Task: estimate the r²SCAN result for NbMnSb in F-43m.
Answer: G 70 GPa and Young modulus 173 GPa

Q: What does r²SCAN give for Ga2IrO6 in P321?
A: The G is 93 GPa and the Young modulus is 242 GPa.

Q: What does r²SCAN give for Li5Nb6O18 in P1?
A: The G is 63 GPa and the Young modulus is 158 GPa.

Q: What does r2SCAN+rVV10 give for KTl8ScTe6 in I4/m?
A: The G is 14.4 GPa and the Young modulus is 35.8 GPa.

Task: estimate the r²SCAN result for Ni5Si in Cmmm.
Answer: G 99 GPa and Young modulus 259 GPa

Q: What does r²SCAN give for Ti4Mn2InSn in P-4m2?
A: The G is 42 GPa and the Young modulus is 109 GPa.

Q: What does PBEsol give for LaPaB8 in P4_2/mnm?
A: The G is 182 GPa and the Young modulus is 419 GPa.

Q: What does r²SCAN give for TiWB2 in I4_1md?
A: The G is 234 GPa and the Young modulus is 556 GPa.

Task: estimate the r²SCAN result for Co6Ni4Pd3Cu11 in P2/m.
Answer: G 67 GPa and Young modulus 180 GPa

Task: estimate the r2SCAN+U result for NaYVO4 in P-42_1m.
Answer: G 52 GPa and Young modulus 136 GPa

Q: What does r2SCAN+rVV10 give for Zn4Sn5Sb6Te in F-43m?
A: The G is 27 GPa and the Young modulus is 68 GPa.

Task: estimate the r²SCAN result for CuSi2N3 in Imm2.
Answer: G 131 GPa and Young modulus 330 GPa

Task: estimate the r²SCAN result for Ni3GaSi2 in P6/mmm.
Answer: G 92 GPa and Young modulus 234 GPa

Q: What does r²SCAN give for TiCrB3 in Cmcm?
A: The G is 227 GPa and the Young modulus is 497 GPa.

Task: estimate the r2SCAN+D4 result for Hf2SBr2 in P6_3/mmc.
Answer: G 25 GPa and Young modulus 63 GPa

Task: estimate the r²SCAN result for Pd3B in Pnma.
Answer: G 56 GPa and Young modulus 154 GPa

Q: What does r²SCAN give for Pd6S in P-31c?
A: The G is 32 GPa and the Young modulus is 89 GPa.

Task: estimate the r²SCAN result for Ta3Mn3C in P4/mmm.
Answer: G 114 GPa and Young modulus 288 GPa

Task: estimate the r²SCAN result for LaYO3 in Cm.
Answer: G 51 GPa and Young modulus 136 GPa

Task: estimate the r²SCAN result for Ga9As8N in P1.
Answer: G 50 GPa and Young modulus 124 GPa

Q: What does r²SCAN give for MnPtS4 in Imma?
A: The G is 30 GPa and the Young modulus is 77 GPa.

Q: What does r2SCAN+U give for CoFeSc2GaO7 in Pmma?
A: The G is 72 GPa and the Young modulus is 192 GPa.

Q: What does r²SCAN give for KOsO3 in R-3?
A: The G is 31 GPa and the Young modulus is 84 GPa.

Q: What does r²SCAN give for CoPd4Ga3 in Pbam?
A: The G is 51 GPa and the Young modulus is 138 GPa.

Task: estimate the r2SCAN+U result for Fe11O12 in P-1.
Answer: G 68 GPa and Young modulus 180 GPa

Q: What does r²SCAN give for TiCrMnC in P4/nmm?
A: The G is 119 GPa and the Young modulus is 260 GPa.

Task: estimate the r2SCAN+D4 result for Ag2HgGeTe4 in I-4.
Answer: G 14 GPa and Young modulus 38 GPa

Task: estimate the r²SCAN result for MgSn2As2 in R-3m.
Answer: G 31 GPa and Young modulus 77 GPa

Task: estimate the r²SCAN result for Fe5Ga in Cmmm.
Answer: G 60 GPa and Young modulus 160 GPa

Q: What does r²SCAN give for YMnCoSi2 in I-4m2?
A: The G is 77 GPa and the Young modulus is 192 GPa.

Q: What does r2SCAN+rVV10 give for Pd4Hg5Te in P-4m2?
A: The G is 12 GPa and the Young modulus is 35 GPa.

Q: What does r²SCAN give for CaBe2N2 in I4/mcm?
A: The G is 70 GPa and the Young modulus is 176 GPa.